{"compound": "amorphous InGaO_x (In/Ga = 2/1)", "system": "O atom (bonded to 4 In and 1 Ga at 2.22 to 2.39 Å), undefected host, quenched structure no. 7", "method": "DFT-r2SCAN", "remark": "such values missed their lab check; a learned potential made the glass", "¹⁷O quadrupolar coupling constant C_Q [MHz]": 2.13, "EFG tensor asymmetry": 0.76}
{"compound": "β phase of the clean GaAs(001)-c(4×4) surface", "system": "reaction As(CH3)3(g) → As(CH3)2* + CH3* (dissociative adsorption) at the two atoms of one dimer (bare As and bare As), dimer in the middle position of its block, in-plane cell area 1.28 nm²", "method": "RPBE//r²SCAN+rVV10", "remark": "r2SCAN+rVV10 missed its lab check on barriers; the saddle covers only part of the step; the saddle may be that of another motion", "ΔE‡ (from the adsorbed state) [eV]": 2.56, "apparent barrier referenced to separated reactants [eV]": 2.83}
{"compound": "Ru substituting for Al at the Σ5 (310)[001] symmetric tilt grain boundary in θ-CuAl2", "system": "1.1 solute atoms per nm²", "method": "RPBE", "remark": "not checked against measurements; may include another fault beside the boundary", "most-stable-site segregation energy, bulk CuAl2 same-site reference, negative when bound [eV]": -0.73}
{"compound": "α-cristobalite SiO2(101) surface with 4.9 single silanol groups per nm²", "system": "band of the O-H stretch of weakly hydrogen-bonded OH bonded to Si (one mode per cell) at the reacting site before the step O-SiMe3* + ZrCp(NMe2)3 → O-Zr(C5H5)(NMe2)2* + SiMe3(NMe2) (earlier: SiMe3(NMe2) binds at O-H and loses NMe2 as HNMe2), supercell cross-section 1.6 nm²", "method": "DFT-PBEsol", "remark": "not checked against measurements; rough, from few k-points", "in-plane IR intensity per cell (x + y) [km/mol]": 510}
{"compound": "gallium nitride", "system": "boron incorporated on the gallium sublattice neighboring a nitrogen vacancy, charge +1, C3v symmetry, local vibrational mode: the 2nd highest of 5, mostly of atoms other than the defect's B", "method": "RPBE at r²SCAN's lattice", "harmonic vibrational frequency [cm^-1]": 807}
{"compound": "ordered PbZr0.5Ti0.5O3", "space_group": "R3m, No. 160", "system": "manganese incorporated on the zirconium sublattice, Δμi = 0 for all elements, relative to the elemental phases", "method": "DFT-HSE06", "remark": "a hybrid suits this metal reservoir poorly; not checked against measurements", "defect formation energy at mid-gap [eV]": 4.80, "energetically most favorable charge state, Fermi level halfway between VBM and CBM [e]": -2, "charge-state +3 formation energy (EF at the VB maximum) [eV]": 4.66, "charge-state 0 formation energy (EF at the VB maximum) [eV]": 5.37, "charge-state -1 formation energy (EF at the VB maximum) [eV]": 6.82, "charge-state -2 formation energy (EF at the VB maximum) [eV]": 8.72}
{"compound": "amorphous GaZnO_x (Ga/Zn = 1/5)", "system": "O atom (bonded to 1 Ga and 2 Zn; 3.37 Å from the defect) at an O vacancy (charge +2; the missing O was bonded to 1 Ga and 2 Zn; nearest metals Zn at 2.2 Å, Zn at 2.3 Å, Ga at 2.7 Å, Ga at 3.1 Å and Zn at 3.3 Å)", "method": "DFT-r2SCAN", "remark": "such values missed their lab check; a learned potential made the glass; includes a lasting rearrangement of the glass", "¹⁷O quadrupolar coupling constant C_Q [MHz]": 5.03, "EFG tensor asymmetry": 0.38}
{"compound": "a-InGaZnO4 (6.9 OH/nm²)", "system": "surface Ga atom (bonded to 3 O, and to N of the adsorbate; 1.2 Å below the adsorbate-free surface's top heavy atom) beside intact adsorbed Ga(NMe2)3, adsorption density 0.86 nm⁻²", "method": "PBEsol ΔSCF on r²SCAN+rVV10 geometries", "remark": "its lab check passed, but had no case like this; one small patch, and a learned potential made the glass; the surface is metastable, as it has a lower form; its calibration, in a metal, may not carry over; a bond of the surface opens", "EB(Ga 2p3/2) (adsorbate-free surface E_vac = 0, calibrated to one experimental line) [eV]": 1121.96}
{"compound": "4H-SiC(0001), with one OH on each top Si atom", "system": "ordered monolayer of the aminosilane C11H19NSi (O-H* + R-SiMe2(NMe2) → O-SiMe2R* + HNMe2, R = benzyl), surface density 2.44 molecules per nm², 1 in each cell", "method": "optB88-vdW on rev-vdW-DF2 geometries", "remark": "this kind of calculation missed its lab check; on the hexagonally stacked one of this polytype's two terraces; such changes were mostly too negative; the uncoated slab has two close forms, which differ in work function", "coating-induced vacuum level shift without band bending [eV]": 0.19}
{"compound": "ruthenium", "space_group": "P63/mmc, No. 194", "system": "randomly distributed Mn_Ru substitutional defects, 12.0 for every 100 sites of the host lattice, starting from ferromagnetic order", "method": "r²SCAN on PBEsol geometries", "remark": "this functional tends to overestimate metals' moments", "N(EF) [states/(eV atom)]": 0.81}
{"compound": "a bilayer of HfSSe (Se-Hf-S from the bottom) on ZrS2 midway between AbC AcB and AbC BaC stacking", "system": "sites lettered from the bottom, anions in capitals, strained to a common lattice", "method": "HSE06-D3(BJ) on r²SCAN+rVV10 geometries", "remark": "not checked against measurements; sensitive to the layer spacing, which this method didn't relax", "ΔE vs. AbC AcB stacking [meV per unit cell]": 22.51}
{"compound": "V_C near the SiO2/4H-SiC(1-100) interface", "system": "3.8 Å inside the 4H-SiC as measured from interface 2, site with 4 bonds to Si", "method": "TASK", "remark": "one site in one model; shallow levels aren't counted", "trap charge state in equilibrium with EF at Ev of 4H-SiC [e]": 2, "equilibrium defect charge with EF aligned to the bottom of the conduction band of 4H-SiC [e]": -2}